Calculated properties

PET-MAD-S 1.6 (machine-learned potential) gives HfTi3SiC2 (space group Cmcm) a volume per atom of 13 Å³ per atom.
PBEsol gives Cs2CrF5 (space group P4/mmm) a volume per atom of 21 Å³ per atom.